Simulation summary

orthorhombic Nb3CN2 (Immm), +1.5% shear strain between [010] and [001] | r2SCAN | density of states within about 0.2 eV of the Fermi level: 0.345 states/eV per atom | energy relative to the unstrained cell: 1.095 meV/atom | shear stress: 2.117 GPa
rhombohedral Rb4Ni7Sn2 (R-3m) | PBE | largest spin moment on one atom: 0.720 μB